Simulation summary

Fr4ZnAs2 in R-3m
functional: TASK
calculated min. direct gap: 2.320 eV